Calculated properties

With r²SCAN, we obtain for Cu1 Fe1 Se2 (P-42m) (remark: without LO-TO splitting) a top optical phonon of 256 cm⁻¹.
With r²SCAN, we obtain for ordered Sr0.5Ca1.5Si (Pmc2_1) (remark: without LO-TO splitting) a top optical phonon of 263 cm⁻¹.
With r²SCAN, we obtain for Ag2 Ge1 O6 Te1 (P-31c) (remark: without LO-TO splitting) a top optical phonon of 694 cm⁻¹.
With r²SCAN+U, we obtain for AgMnVO4 (Pnma) (remark: without LO-TO splitting) a top optical phonon of 866 cm⁻¹.
With r²SCAN+rVV10, we obtain for Ir1 Se4 Ta1 (Cm) (remark: without LO-TO splitting) a top optical phonon of 290 cm⁻¹.
Calculations on As4 Ga2 Mg1 Si1 (I-42m) with r²SCAN (remark: without LO-TO splitting) yield a top optical phonon of 384 cm⁻¹.
Calculations on B1 K3 S3 (P2_1/c) with r²SCAN+rVV10 (remark: without LO-TO splitting) yield a top optical phonon of 833 cm⁻¹.
Calculations on Ag2 Ge1 Mn1 S4 (I-4) with r²SCAN (remark: without LO-TO splitting) yield a top optical phonon of 368 cm⁻¹.